## Sc3As2 in Pnma, (0 0 1) face
r²SCAN results
surface energy σ: 1.11 J/m^2

## A15 Mo3Pt
r²SCAN results
formation enthalpy: -0.11 eV/atom

## C15 TaV2 in Fd-3m, (2 1 1) face
r²SCAN results
workfunction: 4.03 eV

## titanite (calcium titanium silicate) in C2/c
r²SCAN+rVV10 results
modulus of rigidity (G): 73 GPa
elastic modulus (E): 187 GPa

## strontium metavanadate in Pbcn, no spin
r²SCAN results
formation enthalpy: -2.78 eV/atom

## cristobalite-type BAsO4 in I-4
Boltzmann equation in r²SCAN results
ratio of coherence conductivity κ_c to total lattice thermal conductivity κ_L at 300 K (BTE with the r2SCAN functional): 0.26 %
ratio of largest to smallest principal lattice thermal conductivity at 300 K from the phonon Boltzmann equation at the r²SCAN level: 1.19
worst-direction phonon thermal conductivity k_ph at 300 K (Boltzmann transport, r2SCAN): 35.66 W/mK
mode-averaged phonon linewidth normalized by frequency at 300 K with the r2SCAN meta-GGA: 0.7 %
avg. lattice thermal conductivity (LTC) at 300 K with the r2SCAN meta-GGA: 40.28 W/mK

## V5GeSi2 in I4/mcm
r²SCAN results
net spin moment: 0.00 μB/atom

## LaAsP4 in P21/m
r²SCAN+rVV10 results
atomic volume: 22.7 A^3/atom

## Sr4TiN4 in P-1, (0 1 1) face
r²SCAN+rVV10 results
surface energy σ: 1.05 J/m^2

## Sr3Ge2B6O16 in P-1, (0 1 0) face
r²SCAN results
surface energy σ: 0.82 J/m^2

## ordered CaSiSb1.5P0.5 in C2
r²SCANh results
calculated smallest valence-to-conduction band separation at the same k-point: 1.61 eV
calculated SOC-corrected band gap: 1.12 eV
ρ_calc: 3.90 g/cm^3
decomposition energy ΔE_d (compound minus competing phases): 156 meV atom⁻¹

## Ti2SnO6 in P-31m
HSE06 with independent particles, at long wavelengths results
long-wavelength birefringence in the independent-particle approximation with HSE06 bands: 0.124
static refractive index (HSE06, independent-particle approximation): 2.19